Crystal; Symmetry; Theory; Result
TiHfON2; No. 107; r2SCAN; splitting of the top two valence bands 1.72 eV
MgCo2(PO4)2; C2/c; r2SCAN+U; "number of electrons in occupied 3d states per Co atom 7.2; VBM-referenced center of mass of the occupied Co 3d partial DOS -2.91 eV; number of electrons in occupied 3p states per P atom 1.0; VBM-referenced center of mass of the occupied P 3p partial DOS -5.98 eV; number of electrons in occupied 2p states per O atom 5.1; VBM-referenced center of mass of the occupied O 2p partial DOS -3.82 eV"
Pt5Ni5V2; No. 12; r2SCAN; enthalpy of formation -0.3 eV atom⁻¹
TlBSe2S; Cc; r2SCAN+rVV10; "NN B–S separation 1.89 Å; NN B–Se separation 2.08 Å; NN Tl–S separation 3.22 Å"
GaAu2LaGe; No. 129; r2SCAN; product of resistivity and electron mean free path along the least favourable axis 21.7 ×10⁻¹⁶ Ω m²
Co4Ni4Pt5; I4/m; r2SCAN; "plasma frequency 4.27 eV; RMS Fermi velocity 3.80 ×10⁵ m/s; λ × ρ0 14.1 ×10⁻¹⁶ Ω m²; smallest principal plasma frequency 4.24 eV; plasma frequency along the direction where it is highest 4.34 eV; ρλ product along the best axis 12.3 ×10⁻¹⁶ Ω m²"
Gd3La13O24; No. 5; r2SCAN; magnetization M 0.2 μB per atom
La8P3OS4; No. 166; r2SCAN+rVV10; "reflectivity at 450 nm 24 %; reflectivity at 550 nm 14 %; reflectivity at 633 nm 6 %; reflectivity at 650 nm 5 %"
In2FeTe4; No. 82; r2SCAN+rVV10; average electron effective mass 1.40 mₑ
AuY6Te2; No. 62; r2SCAN+rVV10; "PDOS(EF) of yttrium 4d orbitals per eV per atom of Y 0.78; PDOS(EF) of gold 5d orbitals per eV per atom of Au 0.088; PDOS(EF) of tellurium 5s orbitals per eV per atom of Te 0.011; PDOS(EF) of tellurium 5p orbitals per eV per atom of Te 0.050"
Sc3TiCu4; P4/mmm; r2SCAN; product of resistivity and electron mean free path along the least favourable axis 38.1 ×10⁻¹⁶ Ω m²
Zn2PbRb2Se4; No. 12; r2SCAN+rVV10; enthalpy of formation -1.0 eV atom⁻¹
Ni3FeZr2; No. 166; r2SCAN; "L* value 81; color coordinate a* 1; color parameter b* 2; C* 2"
La2Sb2O7; P1; HSE06; "calculated direct band gap 3.76 eV; calculated band gap in the presence of spin-orbit coupling 3.03 eV; calculated lowest direct energy gap with spin–orbit effects 3.76 eV"
CoRaO3; No. 194; HSE06; "calculated direct band gap 2.79 eV; calculated band gap in the presence of spin-orbit coupling 2.66 eV"
Ca2Ba3Sb3; No. 193; r2SCAN+rVV10; "electric field gradient Vzz at Ba -7.32 ×10²¹ V/m²; electric field gradient asymmetry η at the barium nucleus 0.34; absolute value of eQV_zz/h at the barium nucleus 41.7 MHz; highest ν_NQR(Ba) 21.3 MHz; electric field gradient Vzz at Ca 0.034 ×10²¹ V/m²; electric field gradient asymmetry η at the calcium nucleus 0.00"
Al12CrMg16; No. 160; r2SCAN; atomic volume 19 Å3/atom
V5Si3N; P63/mcm; r2SCAN; "real relative permittivity (n² − k²) at 633 nm 0.52; imaginary part of the dielectric constant at a wavelength of 633 nm 18"
ZnSiO3; No. 72; r2SCAN; splitting of the top two valence bands 0.00 eV
Ba4OF6; P42/nmc; r2SCAN; "pressure coefficient of the band gap dE_g/dP 46.5 meV/GPa; calculated volumetric deformation potential of the energy gap -2.64 eV; calculated direct band gap deformation potential ∂Eg,dir/∂ln V -2.63 eV; B 56.7 GPa"
PtZr3; No. 63; r2SCAN; "PDOS(EF) of zirconium 4d orbitals per eV per atom of Zr 0.99; PDOS(EF) of platinum 5d orbitals per eV per atom of Pt 0.21"
ZnNb2Ta; No. 99; r2SCAN; "optical absorption per unit volume of a small spherical particle in water between 400 and 700 nm 12 μm²/μm³; optical absorption per unit volume of a small spherical particle in water between 700 and 1350 nm 3.7 μm²/μm³"
Sn2Ba5Te2; No. 64; r2SCAN+rVV10; calculated lowest direct energy gap with spin–orbit effects 0.60 eV
Pt2Y3Ge4; No. 12; r2SCAN; "44 component of the elastic stiffness tensor in Voigt notation 51.8 GPa; 55 component of the elastic stiffness tensor in Voigt notation 67.4 GPa; 66 component of the elastic stiffness tensor in Voigt notation 48.1 GPa; 15 component of the elastic stiffness tensor in Voigt notation -28.3 GPa; 25 component of the elastic stiffness tensor in Voigt notation -24.4 GPa; 35 component of the elastic stiffness tensor in Voigt notation -29.6 GPa"